WPd12In3 (P4/mmm), neutral Pd monovacancy (V_Pd) (site 5 of 5), supercell of 32 atoms by r2SCAN+rVV10 => density of states within about 0.4 eV of the Fermi level 0.446 states/eV per atom